First-principles data

r2SCAN meta-GGA run on Y7B [Pmma] (remark: the magnetic order is undecided) finished: net spin moment = 0.56 μB/atom
r2SCAN meta-GGA run on MnPdAs [Pnma] finished: net spin moment = 1.34 μB/atom
r²SCAN+rVV10 run on Li2InAlTe4 [Pc] finished: net spin moment = 0.00 μB/atom
r2SCAN meta-GGA run on ZrTi2Fe2Rh3Sn3 [P3m1] finished: net spin moment = 0.00 μB/atom
r2SCAN meta-GGA run on NbOF [R-3] finished: net spin moment = 0.11 μB/atom
r²SCAN+rVV10 run on LaYNi2Te5 [C2] finished: net spin moment = 0.00 μB/atom
r2SCAN meta-GGA run on FeGa3 [P63/mmc] finished: net spin moment = 0.00 μB/atom
r2SCAN meta-GGA run on Fe3Rh4 [C2/m] finished: net spin moment = 1.96 μB/atom
r²SCAN+rVV10 run on AgSbO2(OH)2 [P2_1/c] finished: net spin moment = 0.00 μB/atom
r2SCAN meta-GGA run on Be4CN [R-3m] finished: net spin moment = 0.00 μB/atom
r²SCAN+U run on MoF3 [R-3c] finished: net spin moment = 0.00 μB/atom
r2SCAN meta-GGA run on Sr2MgIn2N4 [P4/mmm] finished: net spin moment = 0.00 μB/atom
r2SCAN meta-GGA run on GeIr2O6 [P-421m] finished: net spin moment = 0.00 μB/atom
DFT (PBEsol) run on NbVCo [Imma] finished: net spin moment = 0.00 μB/atom
r2SCAN meta-GGA run on Mn7Ir4Pt [P-4m2] (remark: the magnetic order is undecided) finished: net spin moment = 0.00 μB/atom
r2SCAN meta-GGA run on Ti3Fe3N [Fd-3m] finished: net spin moment = 0.62 μB/atom
r2SCAN meta-GGA run on Cu2RuO5 [Immm] finished: net spin moment = 0.00 μB/atom
r2SCAN meta-GGA run on Mn4Pd2Cu2N [I4/mmm] finished: net spin moment = 0.07 μB/atom
r2SCAN meta-GGA run on CrMnAlC [Pmma] finished: net spin moment = 0.00 μB/atom
r2SCAN meta-GGA run on ScSi3N5 [P2_1/m] finished: net spin moment = 0.00 μB/atom
rev-vdW-DF2 run on Cs2BaTiS5 [P2_1] finished: net spin moment = 0.00 μB/atom
r²SCAN+U run on RbAgFeF6 [Pnma] finished: net spin moment = 0.00 μB/atom
r²SCAN+rVV10 run on Si3BP5 [P222] finished: net spin moment = 0.00 μB/atom
r²SCAN+rVV10 run on AuSnO(BO3) [Pnma] finished: net spin moment = 0.00 μB/atom
r2SCAN meta-GGA run on GeTaO4 [Cc] finished: net spin moment = 0.00 μB/atom
r2SCAN meta-GGA run on MnCo2Ga3 [P4/mmm] finished: net spin moment = 0.00 μB/atom
r2SCAN meta-GGA run on CaMgCo2N2 [P-4m2] finished: net spin moment = 0.00 μB/atom
r²SCAN+U run on AuCrF3 [Cm] finished: net spin moment = 0.00 μB/atom
r2SCAN meta-GGA run on La2Mg3N4 [C2/c] finished: net spin moment = 0.00 μB/atom
r²SCAN+U run on Mn3TiO6 [P31m] (remark: the magnetic order is undecided) finished: net spin moment = 0.17 μB/atom
r2SCAN meta-GGA run on CsTiF3 [P-6m2] finished: net spin moment = 0.00 μB/atom
r2SCAN meta-GGA run on CuAuGa2Al2 [R-3m] finished: net spin moment = 0.00 μB/atom